DFT results

reaction in which aqueous peracetic acid oxidizes the silicon–hydrogen bond of the Si(GeH3)2(OH)-H cluster model for SiGe, reactants plus 3 explicit H2O, etchant conc. 1 M, multistep oxidative route
functional: LC-ωPBE-D3(BJ)/SMD//B3LYP-D4
remark: this method missed its lab check
Gibbs energy of the reactant complex relative to the separated reactants (25 °C): 18.4 kJ/mol
Gibbs energy of the first transition state relative to the separated reactants (Si-O forms and 2 H transfers, 25 °C): 66.7 kJ/mol
Gibbs energy of the first intermediate relative to the separated reactants (adduct, 25 °C): 67.7 kJ/mol
Gibbs energy of the second transition state relative to the separated reactants (2 H transfers, 25 °C): 66.6 kJ/mol
Gibbs energy of the second intermediate relative to the separated reactants (adduct, 25 °C): 35.7 kJ/mol
Gibbs energy of the third transition state relative to the separated reactants (H-O forms, Si-H breaks, O-O breaks and 3 H transfers, 25 °C): 117.1 kJ/mol

CH3CH(CH)NC(CH3)NCH(CH3)CH3* + O* → CH3CH(CH)NC(CH3)NCH(CH2)CH3* + OH* on Co(0001)
functional: rev-vdW-DF2
remark: this method missed its lab check
activation barrier from the separately adsorbed reactants: 1.34 eV

clean (0001) surface of ruthenium, reaction Hf(OtBu)4 → C16H35HfO4* + H* (by C-H scission; Hf(OtBu)4 = tetrakis(tert-butoxo)hafnium) at a full inhibitor layer of butanethiol (bound by BuSH → C4H9S* + ½ H2; 5.7 per nm²), in-plane cell area 1.57 nm², pressure of the gas 10 Pa
functional: transition-state theory on r2SCAN+rVV10
remark: not checked against measurements; from a constrained structure, not a true saddle; the inhibitors move aside, over an unknown barrier; with estimated vibrations
Arrhenius activation energy of the reaction from the adsorbed state (250 °C): 4.42 eV
log10 of the prefactor of the reaction from the adsorbed state in s⁻¹ (250 °C): 11.4
log10 of the rate constant of the reaction from the adsorbed state in s⁻¹ (250 °C): -31.2
log10 of the reaction probability per collision (250 °C): -45.6

NH2/NH-terminated amorphous Si3N4 (4.3 NH2/nm², 4.3 NH/nm²), reaction N-[C3H7Cl2Si]* + HfCp(NMe2)3 → N-Hf(C5H5)(NMe2)2* + [C3H7Cl2Si]NMe2 (HfCp(NMe2)3 = (cyclopentadienyl)tris(dimethylamido)hafnium) at a full inhibitor layer of trichloro(propyl)silane (bound by Si(nPr)Cl3 + H* → SiC3H7Cl2* + HCl; 2.6 per nm²), less one molecule per cell,, in-plane cell area 1.16 nm², pressure of the gas 10 Pa
functional: transition-state theory on r2SCAN+rVV10
remark: not checked against measurements; from a constrained structure, not a true saddle; its edge-sharing tetrahedra may be unusually reactive; one patch of a glass that a learned potential made; the final products' energy is unknown; the slab has a lower form; with estimated vibrations
log10 of the net rate per site in s⁻¹, ignoring competing reactions (150 °C): -44.8
log10 of the net rate per site in s⁻¹, ignoring competing reactions (250 °C): -37.6
log10 of the net rate per site in s⁻¹, ignoring competing reactions (350 °C): -32.6

substitutional Ti on the Mo site in amorphous MoN, average over sites
functional: RPBE on r2SCAN geometries
remark: not checked against measurements; a learned potential made the glass
substitution energy (against bulk Ti and bulk Mo): -2.03 eV

clean amorphous HfO2, reaction Hf(NMe2)4 → Hf(NMe2)3* + NMe2* (Hf(NMe2)4 = tetrakis(dimethylamido)hafnium), in-plane cell area 1.19 nm²
functional: rev-vdW-DF2//r2SCAN+rVV10
remark: not checked against measurements; one patch of a glass that a learned potential made; other bonds change too
reaction energy (from the separated reactants to the adsorbed products, with the surface annealed): -3.88 eV

isolated Cr⁰–Mn⁰ atom pair, unrestricted formalism, lowest electronic state obtained
functional: scalar-relativistic r2SCAN
expectation value of S² (0.2 Å apart): 4.32
expectation value of S² (0.25 Å apart): 0.76
expectation value of S² (0.3 Å apart): 0.76
expectation value of S² (0.35 Å apart): 0.76
expectation value of S² (0.4 Å apart): 0.77
expectation value of S² (0.45 Å apart): 0.76

aqueous cleavage of the Si-O bond of SiF-O at a corner of the cage Si4O6, whose other corners bear H (a cluster model of SiO2) by OH⁻, extra explicit waters: 3, etchant: 1 M, mechanism: associative
functional: ωB97M-V/SMD//B3LYP-D4
remark: this method missed its lab check
Gibbs energy barrier at 25 °C (largest rise from the reactants or any minimum reached first): 38.7 kJ/mol
log10 of the Eyring rate per bond in s⁻¹ (25 °C, 1 mol/L of etchant): 6.0
log10 of the second-order Eyring rate constant per bond in L mol⁻¹ s⁻¹ (25 °C, dilute limit): 6.0

gaseous Pd(OAc)⁺, singlet, cation of: (acetato)palladium
functional: ωB97X-D3(BJ)
Hirshfeld charge on the Pd atom: 0.90 e
Hirshfeld charge on the acetato ligand: 0.10 e

AlIr (Pm-3m, No. 221), oxygen trapped by the iridium vacancy, O neighbouring 4 Al and 1 Ir, vacancy creation included, O from H2O precursor giving off H2, Ir removed to its elemental phase
functional: DFT-r2SCAN
remark: not checked against measurements; the real crystal is probably full of vacancies, unlike this ideal one
solution energy (without zero-point energy): 1.43 eV
solution energy (with zero-point energy): 1.20 eV

bare monoclinic ZrO2(-111), ligand transfer O* + SOCl2 → O-SOCl* + Cl*, which hands Cl to a top Zr atom (originally bonded to 6 O), 1.33 nm² cell
functional: rev-vdW-DF2//r2SCAN+rVV10
remark: not checked against measurements; the ligand ends on another atom
reaction energy (from the separated reactants to the product): -2.71 eV

clean GaN(000-1)-2×2 with Ga adatoms, reaction H2O(g) → OH* + H* (dissociative adsorption; OH goes to the Ga adatom and H to the N rest atom) at an adatom and the nearest rest atom (bare Ga and bare N), 1.05 nm² cell
functional: r2SCAN+rVV10
length of the new O-Ga bond in the product: 1.78 Å
length of the new H-N bond in the product: 1.02 Å